Computed values

crystal & symmetry & system & theory & result \\
\hline
Ti₅WO₁₃ & P-1 & - & DFT-r2SCAN & magnetic moment 0.00 μB/atom \\
LiTiPtGa & F-43m & start: r²SCAN & G0W0@r2SCAN & least direct gap by G0W0 from r2SCAN 1.84 eV; excess of the least direct gap over the band gap by G0W0 from r2SCAN 0.44 eV \\